DFT results

| compound | system | theory | remark | energy of the final configuration relative to an isolated uncharged passivated centre and one H$_{2}$ molecule in vacuum [eV] |
|---|---|---|---|---|
| unsaturated bond on a Ga atom bonded to three N atoms, close to the interface of SiO$_{2}$ on the polar faces of Al$_{0.25}$Ga$_{0.75}$N | 0.6 Å into the Al0.25Ga0.75N from interface 1, the metal face, (0001), of Al0.25Ga0.75N against SiO2, total charge 0, reaction: among the atoms of Ga-H + H′2, a step that breaks Ga-H and H-H and forms Ga-O and H-H | HSE06 | one path at one site in one model; the H2 is bound to the site; the products have a lower arrangement; not checked against measurements | 0.26 |